Calculated properties

We ran PET-OMat-S (machine-learned potential) on antifluorite Mg₂Ge (space group Fm3̄m) and found that its mean atomic volume is 22.0 A^3/atom.

When a (112̄0)-oriented ε-Ni₃N surface (11.5 Å film) is calculated with GGA-PBE, the computed VBM–CBM gap is 0.00 eV.